Computed values

crystal; space group; case; method; result
SrAu2Ag2; #139; silver-site palladium, substituted fraction x = 1/10; DFT-PBEsol; density of states within about 0.4 eV of the Fermi level 0.320 states/eV per atom
GePbC; #164; -; DFT (LDA); density of states within about 0.2 eV of the Fermi level 0.167 states/eV per atom
Ga5Al3P2As6; #6; neutral phosphorus-on-aluminum antisite defect (site 3 of 3), simulation box of 32 atoms; r2SCAN+D3(BJ); computed gap between filled and empty levels 0.000 eV
AlB2-type CrB2; P6/mmm; Zr substituting for Cr, 1 in 8; DFT (LDA); "density of states within about 0.4 eV of the Fermi level 0.645 states/eV per atom; spin polarisation near the Fermi level 36.04 %; net spin moment of the cell 8.462 μB; largest spin moment on one atom 1.269 μB"